Compound & Symmetry & Functional & CIELAB lightness & Color coordinate a* & Color parameter b* & Chroma C* \\
\hline
La3RhAg2 & Cmmm & r2SCAN & 77 & -5 & 1 & 5 \\
PdAg3 & I4/mmm & r2SCAN & 80 & 3 & 6 & 6 \\
BaPdAgIn & R3m & r2SCAN & 77 & 2 & 9 & 9 \\
LaMg2Ag2 & I4/mmm & r2SCAN & 84 & 4 & 5 & 6 \\